## α-cristobalite SiO2(101) terminated by 4.9 non-geminal single silanol groups per nm², reaction O-SiH2(NHtBu)* + H2O + H2O → O-SiH2(OH)* + tBuNH2 + H2O (co-reactant's ligand exchange; following O-H* + SiH2(NHtBu)2 → O-SiH2(NHtBu)* + tBuNH2; the grafted Si is bonded to one O of the surface), cell cross-section 1.63 nm² parallel to the surface
r²SCAN+rVV10 results
remark: not checked against measurements
E_coads of both molecules before reaction, negative = bound: -1.26 eV
reaction energy from separated reactants to separated products: -0.13 eV
overall reaction energy at the best site found, separated reactants to separated products: -0.34 eV
reaction energy from separated reactants to adsorbed products, before desorption: -1.38 eV
total E_des of the two product gases: 1.24 eV

## (111) face of silicon with all top-layer atoms singly terminated by CH3, etch step (*Si)3Si(CH3) + HF(g) + H2O(g) → (*Si)2SiF(CH3) + *SiH + H2O(g) (HF breaking the Si-Si back bond, with H2O as the proton's relay), computational cell spanning 1.15 nm² in the surface plane
HSE06-D3(BJ)//r²SCAN+rVV10 results
remark: not checked against measurements
total adsorption energy of the two co-adsorbed reactants (negative for exothermic adsorption): -0.63 eV
reaction energy from separated reactants to separated products: 0.33 eV
reaction energy from separated reactants to adsorbed products: 0.12 eV
energy required to desorb the volatile reaction product: 0.21 eV

## amorphous Si3N4 surface terminated with 4.3 NH2 and 4.3 NH per nm², etch step (*N)3SiF + HF(g) + H2O(g) → (*N)2SiF2 + *NH + H2O(g) (HF breaking the Si-N back bond, with H2O as the proton's relay), 1.16 nm² slab cell, reaction at the Si with starting bonds of 1.61 Å to F and 1.74, 1.74 and 1.75 Å to N, of which the 1.74 Å one is cleaved
rev-vdW-DF2//r²SCAN+rVV10 results
remark: not checked against measurements; one patch of a glass that a learned potential made; one site of one small amorphous model; the surface is metastable, as it has a lower form
total adsorption energy of the two co-adsorbed reactants (negative for exothermic adsorption): -1.24 eV